Simulation summary

## Cd2HgS3 (Imm2)
evGW0@r²SCAN results
calculated bandgap energy: 1.50 eV

## NaAu3ZrTe4 (P-42m)
HSE06 hybrid DFT results
V/N: 30.7 Å³/atom

## Ni2GeSi (P21)
LAK results
calculated bandgap energy: 0.00 eV

## MgCuSTe (P4/mmm), at 4.5 GPa
DFT (PBEsol) results
remark: doubtful
reflectance at 589 nm: 14.45 %

## Cd3MgS2Se2 (R-3m)
r2SCAN meta-GGA results
electron effective mass: 0.24 m_e

## orthorhombic tridymite (SiO2) (C2221)
HSE06 hybrid DFT results
electron effective mass: 0.55 m_e
expt.: SiO2 (amorphous): electron mass 0.5 m_e (film, tunnelling effective mass, thermally grown thin oxide, Fowler-Nordheim tunnelling)

## tungsten disulfide (R-3m)
GFN1-xTB (tight binding) results
bulk elastic modulus: 56 GPa
expt.: WS2 (P63/mmc): bulk modulus 61 GPa

## Fe3Cu (P63/mmc)
DFT (PBEsol) results
total magnetic moment per atom: 1.30 μB/atom

## La2Si2O7 (C2/m), at 10 GPa
evGW0@r²SCAN results
calculated bandgap energy: 7.21 eV

## Pt2Cu3Ag2 (R3m)
SOGGA11 results
mean density of states in a window of roughly ±0.2 eV centred on E_F: 0.367 states/eV per atom

## Cd5ZnS3Te3 (Cm)
MACE-MPA-0 (machine-learned potential) results
minimum optical phonon frequency ω_min at the Γ point (imaginary modes negative): 30.20 1/cm

## Ti2CdI4 (C2/m), +0.8% biaxial strain in the (001) plane
SOGGA results
V/N: 31.5 Å³/atom